Calculated properties

the gas-phase ion-pair formation e⁻ + Te(NHMe)2 → Te(NHMe)⁻ + NHMe⁺ (rearranged) + e⁻ was studied in CCSD(T)//ωB97X-D3(BJ) (remark: not checked against measurements), where its thermochemical threshold energy at 0 K equals 6.43 eV.

A Cl atom (bonded to W; Cl-W 2.26 Å; one of 2 alike) of intact adsorbed WCl5 on Ir(111)-(2×2) with 0.25 ML of O in fcc sites (adsorbed at a surface density of 0.98 × 10¹⁴ per cm²) was studied in PBEsol ΔSCF on r²SCAN+rVV10 geometries (remark: not checked against measurements; a bond of the surface opens), where its core-level Cl 2p3/2 binding-energy shift (relative to Cl bonded to H in gaseous HCl, after adding the adsorbate-free surface's work function) equals -3.48 eV.

Within r²SCAN-D4//ωB97X-D3(BJ), the gas-phase ion-pair formation e⁻ + AlH2(nPr) → AlH2⁻ + nPr⁺ (rearranged) + e⁻ (remark: not checked against measurements) is found to have a thermochemical threshold energy at 0 K of 9.29 eV.

Within B2GP-PLYP-D3(BJ)//ωB97X-D3(BJ), the gas-phase dissociation SnMe(SiH3) → Sn(SiH3) + CH3 (remark: not checked against measurements) is found to have a bond dissociation energy at 0 K of 2.24 eV.

the reaction CH3C(CH2)N* → CH3C(CH)N* + H* on Ni(111) was studied in RPBE//rev-vdW-DF2, where its activation barrier from the adsorbed reactant equals 0.66 eV.

Within ωB97M-V with measured sublimation enthalpies and rev-vdW-DF2's formation energy of the solid, the reaction Nb(CH3O)5(g) + 2 SiH4(g) → NbSi2(s) + 5 CO(g) + 23/2 H2(g) (remark: this method missed its lab check) is found to have a reaction enthalpy at 298 K of 5.70 eV.

Silicon interstitial migration in CuAu-I ordered In₀.₅Ga₀.₅As (space group P-4m2, no. 115) (an ordered alloy, path: the lowest for long-range travel within one plane, charge +2) was studied in HSE06 (remark: not checked against measurements), where its migration barrier equals 0.87 eV.

TiAl (space group P4/mmm) (indices of the four-atom cell) was studied in PBEsol on rescaled r²SCAN geometries (remark: not checked against measurements), where its bulk ballistic conductance per area at 300 K (along [11-2]) equals 0.840 ×10¹⁵ S/m².

Within r2SCAN, bismuth at a substitutional site in diamond-cubic Ge (expt. lattice, Q = +1) (remark: such values missed their lab check; one k-point can split like atoms by about 0.3 eV) is found to have an initial-state Ge 2p binding-energy shift from the perfect crystal (mean over 4 atoms 2.7 Å from the defect's centre) of 0.40 eV and an initial-state Ge 2p binding-energy shift from the perfect crystal (mean over 11 atoms 4.1 Å from the defect's centre) of 0.22 eV.

Within optB88-vdW//rev-vdW-DF2, the reaction cyclo[CCCH2CHCHCHCHCH]* → CH2CHCHCHCHCHCC* on Cu(111) (remark: not checked against measurements) is found to have a reaction energy (each species adsorbed separately) of 0.03 eV.

the SiF₃–TiSi₂(131) adsorption system (Strukturbericht C54 substrate, Si/Ti termination, Miller indices in the a < b < c setting) was studied in rev-vdW-DF2, where its net Bader charge on the adsorbate equals -0.58 e, its work function change on adsorption (one adsorbate per 1.11 nm²) equals 0.59 eV and its highest harmonic wavenumber of the adsorbate equals 800 cm-1.

the reaction cyclo[CH(O)CHCHCHCHCH]* + O* → cyclo[CCHCH(O)CHCHCH]* + OH* on Ru(10-15) was studied in RPBE//rev-vdW-DF2, where its activation barrier from the separately adsorbed reactants equals 1.38 eV.

The reaction Zr(NMe2)4 → C8H23N4Zr* + H* (by C-H scission; Zr(NMe2)4 = tetrakis(dimethylamido)zirconium) at a full inhibitor layer of butanethiol (bound by BuSH → C4H9* + S* + ½ H2; 2.7 per nm²) on bare tungsten(110) (10 Pa gas pressure, 1.48 nm² cell) was studied in transition-state theory on rev-vdW-DF2//r²SCAN+rVV10 (remark: not checked against measurements; assumes that the H is carried off; with estimated vibrations), where its log10 of the net rate per site in s⁻¹, ignoring competing reactions (150 °C) equals -6.0, its log10 of the net rate per site in s⁻¹, ignoring competing reactions (250 °C) equals -6.3 and its log10 of the net rate per site in s⁻¹, ignoring competing reactions (350 °C) equals -6.4.

The reaction Si-H + H2O → Si-OH + H2 of one molecule with one Si-H bond in silicon-rich hydrogenated amorphous silicon nitride (SiN:H) with 13% H (modelled as Si52N56H16) (at one 1.49 Å bond picked for a low transition state, with the attacked Si bonded to 1 H, 2 N and 1 Si, and the leaving H to 1 Si) was studied in r²SCAN+rVV10 (remark: this method missed its lab check on reaction energies; the glass is a bond-switching model), where its free energy of reaction (each gas at 1 bar, with the by-product removed to the gas, 25 °C) equals -1.23 eV, its free energy of reaction (each gas at 1 bar, with the by-product removed to the gas, 400 °C) equals -1.12 eV and its free energy of reaction (each gas at 1 bar, with the by-product removed to the gas, 900 °C) equals -1.02 eV.

Within PBEsol on rescaled r²SCAN geometries (VASP), Si substituting for P at the (110) antiphase boundary in cubic GaP (space group F-43m, no. 216) (after in-plane rigid-body translation from the ideal configuration, in the -1 charge state) (remark: not checked against measurements; the reference site may not be converged) is found to have a segregation energy (on the site nearest the fault plane, negative if bound) of -0.464 eV.

Within PBE0-D3(BJ)/SMD//B3LYP-D4, H₃O⁺-mediated acid hydrolysis of SiCl(OH)₂-Cl at the silicon–chlorine bond in aqueous media (with 3 extra explicit water molecules and 1 M etchant, via an associative route) (remark: this method missed its lab check; probably too high, as the hydronium must stay beside the bond) is found to have a Gibbs energy barrier at 25 °C (largest rise from the reactants or any minimum reached first) of 69.8 kJ/mol and a log10 of the Eyring rate per bond in s⁻¹ (25 °C, 1 mol/L of etchant) of 0.6.